Simulation summary

At the GFN1-xTB (tight binding) level, Ti6O (P-31m, #162) (uniaxially strained by -1% along [11-20]) shows a lowest zone-centre optic mode frequency (negative when imaginary) of 157.0 1/cm.
At the DFT-LDA level, YV2Ge2 (I4/mmm) shows a lowest zone-centre optic mode frequency (negative when imaginary) of 131.5 1/cm.
According to hybrid DFT (HSE06), Be2ZnHgS4 (P-42m, #111) has a lowest zone-centre optic mode frequency (negative when imaginary) of 68.81 1/cm.
According to DFT (r2SCAN), NaScCdCl6 (P3) has a lowest zone-centre optic mode frequency (negative when imaginary) of 28.99 1/cm.
According to PET-MAD-S 1.6 (machine-learned potential), Mg2BeHg3Se3Te3 (Cm) has a lowest zone-centre optic mode frequency (negative when imaginary) of 25.39 1/cm.
At the DFT (r2SCAN) level, Rb2LiBi (Cmcm) (-2% biaxial strain in the (001) plane) shows a lowest zone-centre optic mode frequency (negative when imaginary) of 38.23 1/cm.
At the DFT (r2SCAN) level, CdMg4S4Se (I-4m2) shows a lowest zone-centre optic mode frequency (negative when imaginary) of 53.50 1/cm, a ⟨ε_∞⟩ of 4.154, a directionally averaged long-wavelength refractive index of 2.038 and a birefringence Δn (n_e − n_o) of -0.006.
At the DFT (r2SCAN) level, Mo3Rh (Fm-3m, #225) shows a lowest zone-centre optic mode frequency (negative when imaginary) of -128.1 1/cm.